Computed values

According to scalar-relativistic CCSD(T), an isolated pair of neutral K and Ag atoms (lowest electronic state found, head-on collision, by centre-of-mass energy) (remark: not checked against measurements) has a distance of closest approach (at 1000 eV) of 0.586 Å and a distance of closest approach (at 3000 eV) of 0.3982 Å. According to LDA, brookite TiO2 with 2 Al for Ti and 2 Cl for O in 8 formula units (lowest-energy configuration found, zero stress) (remark: the same calculation in r2SCAN+rVV10 missed its lab check; these methods wrongly put other TiO2 phases below rutile; the brookite cell's phonons weren't tested) has an energy relative to the rutile phase of -61.1 meV per formula unit. At the PBE0-D3(BJ) level, the gas-phase reaction IrCp(chd) + NH3 → Ir(NH2)(chd) + CpH (chd: 1,3-cyclohexadiene) (remark: not checked against measurements; the saddle lies below the separated products; the barrier from the reactants' complex may be much higher) shows an activation enthalpy at 298 K (one step, from separated reactants) of 148.4 kJ/mol and an activation entropy at 298 K and 1 bar (one step, from separated reactants) of -151 J/(mol K). At the HISS level, a Ga dangling bond (backed by three N) near the interface of Al2O3 on Al0.25Ga0.75N(0001) (0.9 Å into the Al0.25Ga0.75N from interface 1, the Ga face, (0001), of Al0.25Ga0.75N against Al2O3, total charge 0, reaction: Ga• + HCl → Ga-Cl + H) (remark: one path at one site in one model; not checked against measurements) shows a forward barrier of 0.06 eV, a reverse barrier of 0.62 eV and a reaction energy (final less initial state) of -0.55 eV. According to optB88-vdW//rev-vdW-DF2, the surface reaction H2O* + Cl* ⟶ HCl* + OH* on the Rh(111) slab (remark: the same calculation in rev-vdW-DF2 missed its lab check; only an estimate, as no saddle converged; the top lies below the separated reactants or products) has an activation barrier from the separately adsorbed reactants of 1.38 eV. At the r2SCAN with semicore states level, a Ga atom (bonded to 5 O at 1.87 to 2.04 Å) in amorphous InGaZnO4 (defect-free, quenched sample 6) (remark: such values missed their lab check; a learned potential made the glass) shows a quadrupole coupling C_Q of ⁷¹Ga of -8.0 MHz. At the ωB97X-D3(BJ) level, gaseous AlCl2(OtBu)⁻ (doublet, anion of: (tert-butoxo)dichloroaluminium) shows a zero-point energy of 3.509 eV. At the r2SCAN on r2SCAN+rVV10 geometries level, a C atom (bonded to 2 H and 2 C; C-C 1.52 to 1.53 Å) of intact adsorbed HexSH on Mo(110), with half a layer of O in threefold hollows (2×1) (coverage 0.89 per nm²) (remark: at best metastable, as a reacted form is lower; the hole is probably overscreened in this small cell) shows a Bader charge of C (with the core hole, counting its charge) of -1.05 e and an adsorbate's gain of Bader electrons with the core hole (which overstates the charge transfer) of 0.46. At the PBE0-D3(BJ)/SMD//B3LYP-D4 level, the aqueous SiH2(OH)-Ge(SiH3)3 + HF reaction (Si–Ge cleavage, SiGe cluster model) (1 M etchant, 3 more waters treated explicitly, associative channel) (remark: this method missed its lab check; the change with temperature is unreliable; ωB97M-V's barriers for Ge and SiGe are far above those from measured etch rates) shows a log10 of the Eyring rate per bond in s⁻¹ (80 °C, 1 mol/L of etchant) of 3.2. According to r2SCAN+rVV10//rev-vdW-DF2, the surface reaction CHCHCHC(CH)CHC_ads → CCHCHC(CH)CHC_ads + H_ads on single-crystal Ru(0001) (remark: not checked against measurements) has a reaction energy (each species adsorbed separately) of -0.38 eV. At the scalar-relativistic r2SCAN level, a single gas-phase pair of neutral Si and W atoms (Φ = V/V_C, with V_C the bare-nucleus Coulomb repulsion, lowest electronic state found) (remark: not checked against measurements) shows a screening function (0.6 Å apart) of 0.0323, a screening function (0.7 Å apart) of 0.0222 and a screening function (0.8 Å apart) of 0.0157. At the r2SCAN+rVV10 level, the reaction O-AlMe2* + O3 → O-AlMe(CH2-OOOH)* (oxidant's insertion; following O-H* + AlMe3 → O-AlMe2* + CH4; the grafted Al is bonded to one O and one OH of the surface) on hydroxyl-terminated α-Al2O3(0001), 15.3 bridging OH per nm² (1.37 nm² simulation cell) (remark: not checked against measurements; other bonds change too) shows a reaction energy (from the separated reactants to the product) of -2.53 eV.